DFT results

DFT (r2SCAN) run on Ni3Fe2Ca (P6/mmm), neutral nickel vacancy defect (Vac_Ni), cell size N_atoms = 36 finished: electronic DOS in a window of about ±0.4 eV centered on the Fermi energy = 0.527 states/eV per atom, spin polarisation in the vicinity of the Fermi level = -48.45 %, total spin magnetic moment of the cell = 44.61 μ_B, largest local magnetic moment (spin contribution) = 3.072 μ_B
DFT-PBEsol run on AlCuPt2 (P4/mmm), tin on the copper site (Sn_Cu), 1 out of 8 finished: electronic DOS in a window of about ±0.4 eV centered on the Fermi energy = 0.236 states/eV per atom
HISS run on Na2LiPSe4 (I-4), (100) surface, 14.2 Å film finished: valence band maximum below the vacuum level = 6.58 eV
DFT (LDA) run on Ga2PAs (Pmc21) finished: theoretical widest gap in the density of states around EF = 0.921 eV, theoretical energy gap between occupied and unoccupied states = 0.921 eV; vs observed: GaP0.5As0.5 (alloy, F-43m): band gap = 2.05 eV
DFT-PBEsol run on MoW2 (Cmmm) finished: electronic DOS in a window of about ±0.4 eV centered on the Fermi energy = 0.522 states/eV per atom
hybrid DFT (HSE06) run on Zn2Pt2Ba (I4/mmm), strontium on the barium site (Sr_Ba), 1 out of 5 finished: electronic DOS in a window of about ±0.4 eV centered on the Fermi energy = 0.281 states/eV per atom
DFT (LDA) run on Cu2ZnGa2Se2S3 (Cm) finished: ΔHf = -0.63 eV per atom
DFT-PBEsol run on Y4N2STe2 (C2/m) finished: atomic volume = 23.4 Å³ per atom
DFT (r2SCAN) run on GaPd2LaGe (P4/nmm), neutral carbon in an interstitial position (C_i), 30-atom cell, chemical potentials of the pure elements finished: defect formation energy = 2.38 eV
DFT (r2SCAN) run on Pt3B2 (R-3c) finished: electronic DOS in a window of about ±0.2 eV centered on the Fermi energy = 0.125 states/eV per atom
DFT (LDA) run on AlCuCo (P21/m), neutral cobalt vacancy defect (Vac_Co), cell size N_atoms = 24 finished: electronic DOS in a window of about ±0.4 eV centered on the Fermi energy = 0.823 states/eV per atom, spin polarisation in the vicinity of the Fermi level = -48.59 %, total spin magnetic moment of the cell = 8.299 μ_B, largest local magnetic moment (spin contribution) = 1.276 μ_B
DFT (r2SCAN) run on Nb8AsP7 (Amm2), neutral niobium vacancy defect (Vac_Nb) (site 4 of 6), 32-atom cell, chemical potentials of the pure elements finished: defect formation energy = 4.46 eV
DFT (r2SCAN) run on Mo4W2TaTi2 (C2/m) finished: separation of the closest pair of atoms = 2.644 Å
DFT-PBEsol run on MgZn2-type Ru2Y(10-10) surface, film 13.5 angstroms in thickness finished: E_vac − EF = 3.11 eV
DFT-PBEsol run on VCs2F4(001) surface (I4/mmm), film 14.6 angstroms in thickness (remark: not the ground state) finished: E_vac − EF = 1.37 eV
PET-OMat-S (machine-learned potential) run on Ga2CaSr2Ge2(010) surface (Immm), film 11.6 angstroms in thickness finished: specific surface energy = 0.66 J/m2